Simulation summary

Compound	System	Method	Remark	E$_{t}$ − E$_{v}$ (0/-1), In$_{0.5}$Ga$_{0.5}$As [eV]
Ga dangling bond (backed by two As and one O) with Ge in place of the Ga near the interface of Al2O3 on cation-terminated In0.5Ga0.5As(001)	0.3 Å into the In0.5Ga0.5As from interface 2, the lower cation-terminated (001) face of In0.5Ga0.5As against Al2O3	r2SCAN	one site in one model; one charge is only metastable; the same calculation in HSE06 missed its lab check	1.60